Simulation summary

PBEsol + Boltzmann transport with electron-phonon scattering gives trigonal NiCuSb2 in P-3m1 (remark: the same calculation in r2SCAN missed its lab check on Hall coefficients for a constant mean free path) an ordinary low-field Hall coefficient RH for B ∥ a at 295 K (negative for electrons) of -0.285 ×10⁻¹⁰ m³/C, a low-field ordinary RH (295 K, H ∥ c) of -0.275 ×10⁻¹⁰ m³/C, an ordinary ⟨RH⟩ (295 K, B → 0, orientation average) of -0.282 ×10⁻¹⁰ m³/C and a μ_Hall (295 K, e-ph scattering only, from direction-averaged quantities) of 3.3 cm2/V·s.
r2SCAN with spin–orbit coupling + Boltzmann transport with a constant mean free path predicts that cubic Li2PtGa in F-43m (after r2SCAN structural relaxation) (remark: the same calculation in r2SCAN missed its lab check; the mean Hall coefficient's sign depends on the scattering that is assumed) has a low-field Hall coefficient R0 at T = 295 K of -0.325 ×10⁻¹⁰ m³/C.
HSE06 + Boltzmann transport with a constant relaxation time gives Heusler Ni2ZrSn (after r2SCAN structural relaxation) (remark: the same calculation in r2SCAN missed its lab check on Hall coefficients for a constant mean free path) a low-field Hall coefficient R0 at T = 295 K of 2.42 ×10⁻¹⁰ m³/C.
r2SCAN + Boltzmann transport with a constant mean free path predicts that tetragonal YZnSn2 in P4/nmm (after r2SCAN structural relaxation) (remark: this method missed its lab check) has an ordinary low-field Hall coefficient RH for B ∥ a at 295 K (negative for electrons) of 3.90 ×10⁻¹⁰ m³/C, a low-field ordinary RH (295 K, H ∥ c) of 2.29 ×10⁻¹⁰ m³/C and an ordinary ⟨RH⟩ (295 K, B → 0, orientation average) of 3.36 ×10⁻¹⁰ m³/C.
r2SCAN + Boltzmann transport with a constant mean free path gives orthorhombic CaRh2B2 in Fddd (r2SCAN-relaxed structure, a < b < c) (remark: this method missed its lab check; the bands' parts of the mean Hall coefficient nearly cancel, so unequal scattering could change even its sign) an ordinary low-field Hall coefficient RH for B ∥ a at 295 K (negative for electrons) of 21.1 ×10⁻¹⁰ m³/C, a low-field ordinary Hall constant at 295 K for a field applied along the b direction (positive if hole-like) of 4.55 ×10⁻¹⁰ m³/C, a low-field ordinary RH (295 K, H ∥ c) of -5.05 ×10⁻¹⁰ m³/C and an ordinary ⟨RH⟩ (295 K, B → 0, orientation average) of 6.85 ×10⁻¹⁰ m³/C.
LAK + Boltzmann transport with a constant relaxation time predicts that tetragonal ZrGa in I41/amd (after r2SCAN structural relaxation) (remark: the same calculation in r2SCAN missed its lab check on Hall coefficients for a constant mean free path; the mean Hall coefficient's sign depends on the scattering that is assumed; so anisotropic that a polycrystal's value can lie far from the mean) has an ordinary low-field Hall coefficient RH for B ∥ a at 295 K (negative for electrons) of 0.775 ×10⁻¹⁰ m³/C, a low-field ordinary RH (295 K, H ∥ c) of 0.830 ×10⁻¹⁰ m³/C and an ordinary ⟨RH⟩ (295 K, B → 0, orientation average) of 0.793 ×10⁻¹⁰ m³/C.
LAK + Boltzmann transport with a constant relaxation time predicts that hexagonal BaSn5 in P6/mmm (after r2SCAN structural relaxation) (remark: the same calculation in r2SCAN missed its lab check on Hall coefficients for a constant mean free path; so anisotropic that a polycrystal's value can lie far from the mean) has an ordinary low-field Hall coefficient RH for B ∥ a at 295 K (negative for electrons) of 1.80 ×10⁻¹⁰ m³/C, a low-field ordinary RH (295 K, H ∥ c) of -0.963 ×10⁻¹⁰ m³/C and an ordinary ⟨RH⟩ (295 K, B → 0, orientation average) of 0.882 ×10⁻¹⁰ m³/C.
r2SCAN with spin–orbit coupling + Boltzmann transport with a constant relaxation time predicts that hexagonal YAuIn in P-62m (after r2SCAN structural relaxation) (remark: the same calculation in r2SCAN missed its lab check on Hall coefficients for a constant mean free path; so anisotropic that a polycrystal's value can lie far from the mean) has an ordinary low-field Hall coefficient RH for B ∥ a at 295 K (negative for electrons) of 1.69 ×10⁻¹⁰ m³/C, a low-field ordinary RH (295 K, H ∥ c) of 48.3 ×10⁻¹⁰ m³/C and an ordinary ⟨RH⟩ (295 K, B → 0, orientation average) of 17.2 ×10⁻¹⁰ m³/C.